Calculated properties

| Formula | Symmetry | System | Theory | ω at 50% κph accumulation (100 nm grains) [cm^-1] | ω at 90% κph accumulation (100 nm grains) [cm^-1] |
|---|---|---|---|---|---|
| Ba2NbN3 | No. 15 | 600 K | r²SCAN | 49 | 387 |
| Ba3AlS4Br | No. 62 | 600 K | r2SCAN+rVV10 | 35 | 99 |
| Rh(SO4)F | No. 2 | 600 K | r²SCAN | 71 | 312 |
| LuBiO3 | No. 62 | 300 K | r²SCAN | 74 | 189 |
| SrLa2S2F4 | No. 139 | 300 K | r²SCAN | 75 | 178 |
| Mg2NiO3 | No. 71 | 600 K | r2SCAN+U | 164 | 404 |
| ordered CuGa0.5Al0.5Te2 | No. 82 | 600 K | r2SCAN+rVV10 | 44 | 96 |
| Pt2SnSe6 | No. 12 | 300 K | r2SCAN+rVV10 | 70 | 121 |